At the LDA level, a neutral Ti-site vacancy (next to 8 Al and 4 Ti) in Al<sub>6</sub>TaTi<sub>5</sub> [Cmmm, No. 65] (36 atoms/cell) shows a mean density of states in a window of roughly ±0.4 eV centred on E<sub>F</sub> of 0.836 states/eV per atom.
According to PBEsol, Ga<sub>2</sub>Ni<sub>5</sub>Sb [I4/mmm, No. 139] has a B<sub>0</sub> of 182 GPa.
At the r2SCAN level, a Sb-on-Se substitution (site 1 of 2) in Ag<sub>2</sub>Ga<sub>2</sub>Se<sub>3</sub>Te [C2, No. 5] (1/12 substitution) (remark: doubtful) shows a length of lattice vector a of 12.97 angstrom, a unit-cell parameter b of 6.005 angstrom and a unit-cell parameter c of 6.157 angstrom.
At the PBEsol level, a neutral In-on-Au antisite (site 2 of 2) in Au4InSb [P2/c] (24-atom cell) shows a mean density of states in a window of roughly ±0.4 eV centred on E<sub>F</sub> of 0.357 states/eV per atom.
At the PBEsol level, an O-on-B substitution in B<sub>2</sub>Ru<sub>3</sub>Tb [P6/mmm, No. 191] (16.7% O-doped) shows a length of lattice vector a of 5.464 angstrom, a unit-cell parameter c of 2.961 angstrom, an average distance from the dopant site to its 6 nearest neighbors of 2.146 angstrom and a change in cell volume per atom of -0.105 %.
At the r2SCAN level, Ti substituting for Nb (site 1 of 5) in Nb14VPt [P4/mmm] (1 in 28) shows a ΔE<sub>sub</sub> of 0.05 eV.
At the r2SCAN level, a neutral Na-site vacancy (site 2 of 2) in As<sub>2</sub>K<sub>3</sub>Na<sub>2</sub>Rb [P3m1, No. 156] (32-atom simulation cell, with respect to the elemental phases) shows a defect formation enthalpy ΔH<sub>f</sub> of 1.35 eV.
According to HSE06, a S-on-O substitution (next to 2 Bi and 1 In) in BiInO<sub>4</sub> [Cmmm, No. 65] (1/16 substitution) (remark: doubtful: the cell isn't fully relaxed) has a calculated maximum bandgap in the neighbourhood of the Fermi energy of 1.020 eV and a calculated E<sub>gap</sub> (HOMO-LUMO) of 0.399 eV.
According to r2SCAN+SOC, the (10-10) face of La<sub>3</sub>Mg<sub>3</sub>PdPt<sub>2</sub> [P-62m, No. 189] (t<sub>film</sub> = 6.6 Å) has a WF of 2.69 eV.
According to PET-OMat-S (machine-learned potential), the (001) face of NbO<sub>4</sub>V [I4<sub>1</sub>/a, No. 88] (t<sub>film</sub> = 10.1 Å) (remark: doubtful: the cells may differ in a second way, such as a distortion that only some of them made, so their differences needn't come from the stated change) has a surface formation energy of 0.31 J/m^2.
At the MACE-MPA-0+D3(BJ) (machine-learned potential) level, Bi2S2Te [R-3m] shows a heat of formation of -0.35 eV per atom.
At the TM level, the (100) face of Ge<sub>3</sub>SeSn<sub>2</sub>Te<sub>4</sub> [Imm2, No. 44] (t<sub>film</sub> = 4.2 Å) shows a CBM depth below vacuum of 4.05 eV.
According to r2SCAN, a neutral Si-site vacancy (3-fold site) in Au<sub>2</sub>Si<sub>3</sub>Y<sub>2</sub> [P2<sub>1</sub>/m, No. 11] (28-atom simulation cell, with respect to the elemental phases) has a defect formation enthalpy ΔH<sub>f</sub> of 1.14 eV.
At the r2SCAN level, a Mn-on-Ir substitution in Cu3Au-type Ir<sub>3</sub>Ta (1/24 substitution) (remark: doubtful) shows a net μ<sub>spin</sub> per cell of 3.097 μ_B.
According to HSE06+D3, a two-dimensional crystal of PtS<sub>2</sub> [R-3m, No. 166] (layer count 3) has an electron effective mass of 0.34 mₑ.
At the r2SCAN+rVV10 level, Al<sub>2</sub>CuNiPt<sub>2</sub>Ti<sub>2</sub> [P-4m2, No. 115] shows a mean density of states in a window of roughly ±0.4 eV centred on E<sub>F</sub> of 0.568 states/eV per atom.